Computed values

When the Ti8Al4CN3 (01-12) surface (space group P-3m1) is calculated with DFT (r2SCAN), the vacuum work function is 3.8 eV.
We ran an estimate of Ce³⁺'s light (r2SCAN+U ΔSCF and a learned potential's force constants) on NaYI4 (space group P2/m) and found that its estimated Ce³⁺ Stokes shift is 0.17 eV and its estimated spectral width of each of the two luminescence bands of trivalent cerium at room temperature is 156 meV.
When the Nd2Ni12P7 (12-31) surface (space group P-6) (ISPIN = 1) is calculated with DFT (r2SCAN), the surface formation energy is 1.3 J m⁻².
When the (10-1) surface of Gd2NiPtO6 (space group P21/c) is calculated with DFT (r2SCAN), the surface formation energy is 1.7 J m⁻².
We ran DFT (r2SCAN) on InHf3N2 (space group P63/mmc) and found that its magnetic moment per atom is 0.0 μ_B/atom.
We ran DFT (r2SCAN) on Rb3AlO3 (space group C2/m) and found that its formation energy is -2.1 eV per atom.
We ran r2SCAN+rVV10 on ordered ZnTe0.875S0.125 (space group F-43m) and found that its cell volume per atom is 27 Å³ per atom.
We ran BEEF-vdW, on RPBE's structures on the ZnSnBiAs (01-12) surface (space group R3m) (remark: relaxed again to a volume 10% larger than its try's) and found that its E_ads(O) from BEEF-vdW is 0.73 eV.
When Ti15MoS32 (space group R-3m) is calculated with DFT (r2SCAN), the formation energy is -1.4 eV per atom.
We ran DFT (r2SCAN) on Hf2TaGe2 (space group P4/mbm) and found that its calculated E_gap is 0.0 eV.
When Nb4ZnSi (space group P4/mcc) is calculated with DFT (r2SCAN), the formation energy is -0.3 eV per atom.
We ran DFT (r2SCAN) on ScHf5N6 (space group R-3m) and found that its B_0 is 264 GPa.
When the (131) surface of FeSiB (space group Cmcm) is calculated with DFT (r2SCAN) (remark: on (131), N next to Si, H to Fe), the NH3 dissociation barrier starting from the gas-phase molecule at the r2SCAN level is 0.10 eV, the energy barrier for NH3 dissociation from the molecularly adsorbed state (r²SCAN) is 0.90 eV and the transition-state energy E_TS for dissociative adsorption of NH3 (r²SCAN) is 0.095 eV.
When m-hafnium dioxide is calculated with DFT (r2SCAN), the depth of the electron polaron state below the conduction band minimum is 0.77 eV and the self-trapping energy of the electron polaron is 0.08 eV.
When Ti3Nb2C4 (space group C2/m) is calculated with DFT (r2SCAN), the density is 5.98 g/cm³, the formation energy with respect to competing phases is 5 meV atom⁻¹, the cohesive energy is 7.22 eV per atom and the electronic DOS g(E_F) is 0.31 per eV per atom.
We ran DFT (r2SCAN) on Na2TlGdCl6 (space group P21) and found that its cell volume per atom is 27 Å³ per atom.